First-principles data

compound  space group  system  functional  average DOS within approximately ±0.2 eV of the Fermi level [states/eV per atom]  mean carrier speed at the Fermi energy [10⁵ m/s]
SnLuPBr  R3m  +1.5% strain applied along the [0001] axis  LDA  0.621  2.336